Calculations on CuGa$_2$S$_3$Se in P1, #1 with DFT (r2SCAN) yield a plasma frequency of 1.50 eV, a √⟨v_F²⟩ of 1.96 ×10⁵ m/s, a ρ$_0$ × λ of 48.6 ×10⁻¹⁶ Ω m², a lowest plasma frequency ω$_p$ of 1.42 eV, a maximum Drude plasma frequency of 1.57 eV and a best-axis ρλ of 44.9 ×10⁻¹⁶ Ω m².
Calculations on MgIrB in P-6m2 with DFT (r2SCAN) yield a plasma frequency of 7.06 eV, a √⟨v_F²⟩ of 10.3 ×10⁵ m/s, a ρ$_0$ × λ of 11.0 ×10⁻¹⁶ Ω m², a lowest plasma frequency ω$_p$ of 6.55 eV, a maximum Drude plasma frequency of 7.30 eV and a best-axis ρλ of 10.3 ×10⁻¹⁶ Ω m².
With DFT (r2SCAN), we obtain for CrGePd$_{14}$ in P4/mmm, #123 a plasma frequency of 3.89 eV, a √⟨v_F²⟩ of 2.64 ×10⁵ m/s, a ρ$_0$ × λ of 9.85 ×10⁻¹⁶ Ω m², a lowest plasma frequency ω$_p$ of 3.54 eV, a maximum Drude plasma frequency of 4.05 eV and a best-axis ρλ of 9.31 ×10⁻¹⁶ Ω m².
Calculations on Ba$_2$InMg in Fm-3m, #225 with DFT (r2SCAN) yield a plasma frequency of 3.77 eV, a √⟨v_F²⟩ of 5.02 ×10⁵ m/s and a ρ$_0$ × λ of 19.8 ×10⁻¹⁶ Ω m².
Calculations on Hf2Pd2Al in P4/mbm with DFT (r2SCAN) yield a plasma frequency of 3.97 eV, a √⟨v_F²⟩ of 4.57 ×10⁵ m/s, a ρ$_0$ × λ of 15.4 ×10⁻¹⁶ Ω m², a lowest plasma frequency ω$_p$ of 2.64 eV, a maximum Drude plasma frequency of 5.79 eV and a best-axis ρλ of 7.89 ×10⁻¹⁶ Ω m².
Calculations on La5BiSe4 in Immm with r²SCAN+rVV10 yield a plasma frequency of 4.07 eV, a √⟨v_F²⟩ of 5.85 ×10⁵ m/s, a ρ$_0$ × λ of 18.1 ×10⁻¹⁶ Ω m², a lowest plasma frequency ω$_p$ of 3.30 eV, a maximum Drude plasma frequency of 4.66 eV and a best-axis ρλ of 14.7 ×10⁻¹⁶ Ω m².
Calculations on Cr$_3$VW$_4$ in P4/mmm, #123 with DFT (r2SCAN) yield a plasma frequency of 5.23 eV, a √⟨v_F²⟩ of 5.12 ×10⁵ m/s, a ρ$_0$ × λ of 10.3 ×10⁻¹⁶ Ω m², a lowest plasma frequency ω$_p$ of 4.85 eV, a maximum Drude plasma frequency of 5.41 eV and a best-axis ρλ of 9.82 ×10⁻¹⁶ Ω m².
With DFT (r2SCAN), we obtain for RaHg4F12 in Im-3m a plasma frequency of 2.66 eV, a √⟨v_F²⟩ of 4.31 ×10⁵ m/s and a ρ$_0$ × λ of 30.3 ×10⁻¹⁶ Ω m².